Formula & Symmetry & Case & Theory & Remark & Result \\
\hline
CuCo5 & P-62m & - & HSE06 & - & volume 11.6 Å³ per atom \\
In2Ru3W & No. 123 & - & LAK & - & density of states within about 0.2 eV of the Fermi level 0.546 states/eV per atom \\
Ga4HgP4Te & No. 160 & - & PBEsol & without LO-TO splitting & highest zone-center phonon 360 cm⁻¹ \\
antiperovskite Sr3SnO & Pm-3m & -0.8% uniaxial strain along [001] & PBEsol & - & energy relative to the unstrained cell 0.461 meV/atom; uniaxial stress, positive in tension -0.714 GPa \\
SrZnSi & P63/mmc & - & HSE12s & - & density of states within about 0.2 eV of the Fermi level 0.134 states/eV per atom \\
WRhCu4 & F-43m & - & PET-OMAD-S (machine-learned potential) & - & longitudinal speed of sound in a polycrystal 5.304 km/s; transverse speed of sound in a polycrystal 2.729 km/s; elastic Debye temperature 396.2 K \\
F6K2Pt & No. 225 & - & vdW-DF2 & - & hole mass (harmonic mean over directions) 4.787 m_e; shear modulus (Hill average) 11.29 GPa; Young's modulus (Hill average) 29.88 GPa; elastic constant C11 43.83 GPa; elastic constant C12 20.51 GPa \\
LiRhSnZr & No. 216 & - & PBEsol & - & lowest optical phonon at the zone centre (negative if imaginary) 172.0 cm⁻¹; mean electronic relative permittivity 17.94; long-wavelength refractive index (mean over directions) 4.236; birefringence (extraordinary less ordinary index) 0.000 \\
BiInS6Sb2 & No. 8 & at p = 8 GPa & r2SCAN+D3(BJ) & - & calculated band gap 0.76 eV \\
CaRh3Sc2 & No. 123 & in the unit cell of CaSc2Pt3 & r²SCAN & without LO-TO splitting & highest zone-center phonon 274 cm⁻¹ \\
Bi2Mg4O & No. 139 & - & HSE06 & - & calculated smallest direct gap 1.062 eV; shear modulus (Hill average) 29.98 GPa; Young's modulus (Hill average) 77.10 GPa; elastic constant C11 101.7 GPa; elastic constant C12 25.18 GPa; elastic constant C13 45.87 GPa \\
Mn3Co4Ge & I4/mmm & -0.8% biaxial strain in the (100) plane & PBEsol & without LO-TO splitting & highest zone-center phonon 313 cm⁻¹ \\
Na2PbS2 & No. 164 & - & mTASK & - & electron effective mass 0.45 electron masses \\
BiBrSTeZn4 & No. 119 & - & rev-vdW-DF2 & doubtful: it relaxed to a cell whose proportions differ from the given one's by over 8% & formation energy -0.27 eV per atom \\
NaLi2LaBi2 & P-3m1 & - & PET-OMat-S (machine-learned potential) & - & volume 26.3 Å³ per atom \\
CGaOY & No. 166 & - & WC & - & calculated smallest direct gap 1.712 eV \\